Ag₃AsO₄ (space group C2/c) | r2SCAN | electron Fröhlich parameter α_e: 1.68 | polaronic binding energy of a conduction electron: 49 meV | effective mass of the electron polaron: 0.71 mₑ | Frohlich coupling strength for holes: 3.08 | h⁺ polaron binding energy: 93 meV | effective mass of the hole polaron: 3.5 mₑ
LiScGe₂O₆ (space group P2₁/c) | r2SCAN | static k value: 10.2
Ti₆Pd₇Al₁₆ (space group Fm3̄m) | r2SCAN | average on-site harmonic force constant for titanium: 114 N/m | average on-site harmonic force constant for palladium: 157 N/m | average on-site harmonic force constant for aluminum: 141 N/m
LiSi2B (space group P42/nmc), at 300 K | r2SCAN | force from third-order IFCs as % of that from second-order IFCs at classical thermal displacements: 16 | percent 4-phonon contribution to τ⁻¹ of heat-carrying phonons: 5 | percentage of lattice thermal conductivity from wave-like tunnelling: 4